DFT results

We ran HSE on strontium at the hafnium position complexed with tantalum at the hafnium position (Sr_{Hf}–Ta_{Hf}) in monoclinic hafnium dioxide (q = -2, S = 1/2, approximately C1 symmetry) and found that its total net spin on hafnium atoms is 0.08 electrons, its total net spin on oxygen atoms is 0.25 electrons, its total net spin on strontium atoms is 0.00 electrons and its total net spin on tantalum atoms is 0.67 electrons.